chalcopyrite copper gallium ditelluride [I$\bar{4}$2d], +3% strain along the [110] axis, no transverse cell relaxation / r2SCAN / lowest zone-centre optic mode frequency (negative when imaginary) 60.65 cm^-1
strontium calcium gold antimonide (SrCaAuSb) [F$\bar{4}$3m] / BEEF-vdW / lowest zone-centre optic mode frequency (negative when imaginary) 49.07 cm^-1